ωB97X-D3(BJ) gives gaseous Ta(NEt)I3⁺ (doublet, cation of: (ethylimido)triiodotantalum) a maximum I-Ta-N angle of 108 °.
ωB97X-D3(BJ) predicts that gaseous Ta(NEt)I3⁻ (doublet, anion of: (ethylimido)triiodotantalum) has a maximum I-Ta-N angle of 113 °.